Q: What does r2SCAN+rVV10 give for diffusion of titanium in bulk copper (remark: the same calculation in r2SCAN missed its lab check)?
A: The energy difference between substitutional Ti and the most stable state of Ti there is 0.00 eV and the energy of the Ti_Cu–v_Cu pair above the most favourable Ti configuration there is 1.22 eV.

Task: estimate the RPBE result for Ti diffusion along the Σ11 (332)[1-10] symmetric tilt grain boundary in bcc Mo (remark: the same calculation in r2SCAN missed its lab check).
Answer: energy difference between substitutional Ti and the most stable state of Ti there 0.00 eV, energy of the Ti_Mo–v_Mo pair above the most favourable Ti configuration there 1.56 eV and relative energy of the Ti interstitial or interstitialcy, referenced to the most stable Ti state there 2.04 eV

Task: estimate the DFT-PBEsol result for Ti diffusion along the Σ5 (310)[001] symmetric tilt grain boundary in bcc W (remark: the same calculation in r2SCAN missed its lab check).
Answer: energy difference between substitutional Ti and the most stable state of Ti there 0.00 eV, energy of the Ti_W–v_W pair above the most favourable Ti configuration there 2.03 eV and relative energy of the Ti interstitial or interstitialcy, referenced to the most stable Ti state there 2.82 eV